Calculated properties

An O atom (bonded to 2 In and 2 Zn; 3.75 Å from the defect) at interstitial H (charge -1; as a hydroxyl; nearest metals Zn at 2.4 Å, Zn at 2.4 Å, In at 2.6 Å, In at 2.7 Å and Zn at 2.7 Å) in amorphous In-Zn oxide (In:Zn = 1:2) was studied in HSE06 on r2SCAN geometries (remark: such values missed their lab check; a learned potential made the glass; it may ionize in a larger cell; metals trap two of the electrons, and in HSE06 such forms are almost never as stable as charge +1; includes a lasting rearrangement of the glass), where its quadrupole coupling C_Q of ¹⁷O equals -1.74 MHz. Within r2SCAN + T-matrix and Boltzmann transport, an interstitial Co atom (Coᵢ) in 4H-SiC (4H, q = +1, S = 2/2, phonon–free-carrier scattering neglected, n_d = 1×10²⁰ cm⁻³, isotropic average) (remark: this method missed its lab check on dopants that give free carriers; the defect's scattering is probably a little low; leaves out scattering by the defect's spin or reorientation) is found to have a reduction of the lattice thermal conductivity at 300 K of 55 % and an added thermal resistivity at 300 K of 2.9 m K/kW. Within PBEsol on r2SCAN geometries, Sb diffusing interstitially in Mo₂N (space group I4₁/amd) (remark: not checked against measurements; the host's order may not be its lowest; the perfect host can distort, which makes this less sure) is found to have a migration barrier (in all three dimensions) of 1.79 eV and a solution energy at the highest saddle (against bulk Sb) of 9.01 eV. Within optB88-vdW//rev-vdW-DF2, AlClI2 adsorbed on Al/Cu-terminated θ-CuAl2(101) (remark: the same calculation in rev-vdW-DF2 missed its lab check; some starts fell apart, so it may be short-lived) is found to have an adsorption energy (negative if bound) of -1.89 eV and a formation energy (against Al(s), HCl(g), HI(g) and H2(g)) of -4.95 eV.